Computed values

Crystal & Symmetry & Case & Method & Remark & Result & experiment \\
\hline
Pt4Sn5 & P63/mmc & - & r²SCAN+rVV10 & - & bulk modulus 136 GPa & - \\
Sc$_4$V$_{23}$GaGe$_{24}$(110) surface & C2, monoclinic & - & r2SCAN meta-GGA & - & γ$_{surf}$ 1.7 J m⁻² & - \\
Cu$_2$CdSiSe$_3$S(111) surface & Cm, monoclinic & - & r²SCAN+rVV10 & - & γ$_{surf}$ 0.6 J m⁻² & - \\
Y2C & R-3m & - & DFT-LDA & - & bulk modulus 65 GPa & - \\
Lu$_3$Cu$_4$Sn$_4$ & Immm, orthorhombic & - & r2SCAN meta-GGA & - & volume per atom 20 Å^3/atom & - \\
CaTi$_2$SnO$_6$ & Amm2, orthorhombic & neutral vacancy on the titanium sublattice (VTi), Ti-rich conditions & r2SCAN meta-GGA & - & formation energy E$_f$ 10.2 eV & - \\
Sc$_3$GaO$_6$ & Ia$\bar{3}$, cubic & - & r²SCAN+rVV10 & - & crystallographic density D$_x$ 4.41 g/cm^3; ΔE vs. competing phases 46 meV/atom; cohesion energy 6.71 eV/atom & - \\
TiFe$_{15}$P$_{64}$ & C2, monoclinic & - & r2SCAN meta-GGA & - & computed bandgap 0.6 eV & - \\
beta-Al2TiO5 & Cmcm & ion: Cu, by: interstitial, directions: 1 & HSE06 (on a learned potential's structures, which DFT didn't relax again where its forces were small, with any size correction from that potential's own relaxations, and in HSE06's lattice) & - & HSE06 migration barrier of interstitial Cu along the lowest-energy path 1.15 eV & - \\
Hf$_2$Ti$_2$N$_3$ & C2/m, monoclinic & dilute solid solution of thallium & r2SCAN meta-GGA & - & heat of solution of thallium on the hafnium sublattice 4.86 eV; enthalpy of solution of Tl substituting for Hf at the solubility limit 4.86 eV; change in supercell volume on replacing one hafnium atom with thallium 6.1 Å^3 & - \\
Ga2SbAs & I-42d & - & r2SCAN meta-GGA & - & electronic part of the relative permittivity at the r²SCAN level 13.50 & - \\
Y2Ga3Ge & Pmm2 & - & r²SCAN+rVV10 & - & shear modulus 62 GPa; modulus of elasticity 151 GPa & - \\
rhombohedral cadmium metastannate & - & - & G0W0 with the Wannier-Mott model (from r²SCAN) & estimated for the indirect exciton, with the direct one at 3.03 eV, and with the binding by the Wannier-Mott model & computed optical band gap (G0W0-BSE) 2.92 eV & band gap = 3.07 eV (ilmenite) \\
Hf$_8$C$_3$N$_4$ & C2/m, monoclinic & - & r2SCAN meta-GGA & - & crystallographic density D$_x$ 13.22 g/cm^3; ΔE vs. competing phases 23 meV/atom; cohesion energy 7.75 eV/atom; N(E$_F$) 0.18 per eV per atom & - \\
Li$_{16}$Mn$_7$NbTe$_8$O$_{48}$ & P1, triclinic & - & r²SCAN+U & - & shear modulus 94 GPa; modulus of elasticity 235 GPa & - \\
SrCaCdP$_2$ & Cmc2$_1$, orthorhombic & - & HSE06 hybrid DFT & - & computed minimum direct band gap 1.86 eV; computed band gap with SOC 1.79 eV & - \\
Ru4Ir3 & P63/m & - & r2SCAN meta-GGA & - & enthalpy of formation 0.0 eV/atom & - \\
RbLiSe & P4/nmm, tetragonal & - & HSE06 hybrid DFT & - & computed minimum direct band gap 3.35 eV & - \\
Pb$_{15}$CoS$_{48}$ & Cm, monoclinic & - & r²SCAN+rVV10 & - & volume per atom 26 Å^3/atom & - \\
W3Cr5 & Amm2 & (122) surface & r2SCAN meta-GGA & - & γ$_{surf}$ 3.2 J m⁻² & - \\
α-GeTe & R3m & (11-20) surface & RPBE & relaxed again to a volume 9% larger than its try's & CO adsorption energy (RPBE) -0.01 eV & - \\
CsTlF$_4$ & Pbcm, orthorhombic & cobalt-for-thallium substitution (CoTl) & r²SCAN, against HSE06's band edges & - & defect emission peak energy 3.06 eV; classical carrier capture barrier ΔE$_b$ 2.53 eV & - \\
KAsClF3 & Pbca & - & G0W0 with spin-orbit coupling & - & computed bandgap 8.0 eV & - \\
LaMgNi2 & Pmma & - & DFT (PBEsol) & - & enthalpy of formation -0.2 eV/atom & - \\
Nb$_9$O$_{21}$(AsO$_4$) & I$\bar{4}$, tetragonal & - & r²SCAN+rVV10 & - & computed minimum direct band gap 2.87 eV & - \\
Ca$_2$Pd$_5$As$_2$ & P4/mmm, tetragonal & - & r2SCAN meta-GGA & - & volume per atom 18 Å^3/atom & - \\
CaTi$_3$N$_4$ & Pm$\bar{3}$m, cubic & - & r²SCAN+rVV10 & - & crystallographic density D$_x$ 4.81 g/cm^3; ΔE vs. competing phases 225 meV/atom; cohesion energy 6.15 eV/atom; N(E$_F$) 0.29 per eV per atom & - \\
MnP-type nickel monosilicide(011) surface & - & - & RPA, on RPBE's structures & - & adsorption energy ΔE$_{ads}$ of H at the random-phase approximation (RPA) level -0.57 eV; adsorption energy of CO in the random phase approximation -0.50 eV; adsorption energy difference (H minus CO) in the random phase approximation -0.08 eV & - \\
Cr$_7$Se$_8$(42$\bar{3}$) surface & C2/m, monoclinic & - & r2SCAN meta-GGA & - & work function Φ 4.5 eV & - \\
chalcopyrite silver aluminum telluride & - & - & r²SCAN+rVV10 & - & proportion of the equilibrium crystal habit covered by {001} faces 0.0 % & - \\
holmium(III) selenide(100) surface & Fddd, orthorhombic & - & r2SCAN meta-GGA & on (100), next to Ho and Se & r2SCAN H$_2$* dissociation barrier 1.53 eV; activation barrier E$_a$ for dissociative adsorption of H$_2$(g) calculated with the r2SCAN functional 1.364 eV; r2SCAN dissociative adsorption energy of H$_2$ (adjacent fragments) 0.86 eV; r2SCAN transition-state energy for H$_2$ dissociation 1.36 eV & - \\
Nb$_6$Pd$_7$(0001) surface & R$\bar{3}$m, rhombohedral & - & r2SCAN meta-GGA & - & γ$_{surf}$ 1.6 J m⁻² & - \\